Simulation summary

Calculations on the (010) surface of Pb5S3Te2 (R-3m) (6.5 Å film) with HSE06 (remark: doubtful: it includes the strain energy of another functional's geometry) yield a specific surface energy of 0.48 J m-2.
Calculations on the (100) surface of Ta3Mo (Pmma) (9.2 Å film) with PBEsol yield a specific surface energy of 2.74 J m-2.
Calculations on the (100) facet of Pd5Cu2Sb (I4/mmm) (4.0-Å-thick slab) with PBEsol yield a specific surface energy of 1.63 J m-2.
With HSE06, we obtain for the (101) facet of Ti2Cr (I4/mmm) (5.8-Å-thick slab) (remark: doubtful: it includes the strain energy of another functional's geometry) a specific surface energy of 2.55 J m-2.
With EAM (force field), we obtain for the (100) facet of TaPd8 (I4/mmm) (4.1-Å-thick slab) a specific surface energy of 1.66 J m-2.
With r2SCAN, we obtain for the (10-10) facet of HgZnO2 (R-3m) (4.6-Å-thick slab) a specific surface energy of 1.10 J m-2.
Calculations on the (100) facet of Np2Rh2In (P4/mbm) (3.7-Å-thick slab) with r2SCAN (remark: doubtful: it includes the strain energy of another functional's geometry) yield a specific surface energy of 1.16 J m-2.
Calculations on the (010) facet of Sc6SeS5 (C2/m) (16.5-Å-thick slab) with SevenNet-l3i5 (machine-learned potential) yield a specific surface energy of 1.03 J m-2.
With MS-B86bl, we obtain for the (100) facet of Au3CuIn (Pmmn) (8.3-Å-thick slab) (remark: doubtful: it includes the strain energy of another functional's geometry) a specific surface energy of 0.80 J m-2.
With PET-OMat-S (machine-learned potential), we obtain for the (0001) facet of Ni2ZnAl2 (P-3m1) (4.9-Å-thick slab) a specific surface energy of 1.54 J m-2.
Calculations on the (0001) facet of Pd3S2 (R32) (10.3-Å-thick slab) with r2SCAN yield a specific surface energy of 0.79 J m-2.
Calculations on the (001) facet of Au6Cu5In (P2/m) (6.6-Å-thick slab) with r2SCAN yield a specific surface energy of 1.24 J m-2.
With SevenNet-l3i5 (machine-learned potential), we obtain for the (001) facet of Ca4IrPt (C2/c) (7.8-Å-thick slab) a specific surface energy of 0.53 J m-2.
With PET-MAD-S 1.6 (machine-learned potential), we obtain for the (100) facet of B5P2AsSb2 (C2) (11.5-Å-thick slab) a specific surface energy of 1.96 J m-2.
Calculations on the (010) facet of Sc3Rh (Pnma) (8.4-Å-thick slab) with r²SCAN+SOC (remark: doubtful: it includes the strain energy of another functional's geometry) yield a specific surface energy of 1.35 J m-2.
With rev-vdW-DF2, we obtain for the (101) surface of Sr2Cu (I4/mcm) (5.1 Å film) (remark: doubtful: it includes the strain energy of another functional's geometry) a specific surface energy of 0.47 J m-2.
With WC, we obtain for the (11-20) surface of TiVMo2N4 (P-6m2) (7.0 Å film) (remark: doubtful: it includes the strain energy of another functional's geometry) a specific surface energy of 3.05 J m-2.
Calculations on the (100) facet of SrMg2In6 (Immm) (8.9-Å-thick slab) with PBEsol yield a specific surface energy of 0.68 J m-2.
Calculations on the (110) surface of TiIrCuAl (F-43m) (8.5 Å film) with r2SCAN yield a specific surface energy of 1.89 J m-2.
Calculations on the (100) facet of U2Fe2Sn (P4/mbm) (10.8-Å-thick slab) with LDA (remark: doubtful: it includes the strain energy of another functional's geometry) yield a specific surface energy of 1.89 J m-2.
Calculations on the (100) facet of Ag2GeTe3 (Imm2) (8.9-Å-thick slab) with HSE06 (remark: doubtful: it includes the strain energy of another functional's geometry) yield a specific surface energy of 0.16 J m-2.
With MACE-MPA-0 (machine-learned potential), we obtain for the (001) facet of CoAsTe (P213) (8.9-Å-thick slab) a specific surface energy of 0.67 J m-2.
Calculations on the (100) facet of Zn5SeTe4 (I-4m2) (6.4-Å-thick slab) with r²SCAN+SOC (remark: doubtful: it includes the strain energy of another functional's geometry) yield a specific surface energy of 0.35 J m-2.
Calculations on the (10-10) facet of SrLa2Cu6 (P6/mmm) (6.4-Å-thick slab) with r²SCAN+SOC (remark: doubtful: it includes the strain energy of another functional's geometry) yield a specific surface energy of 1.21 J m-2.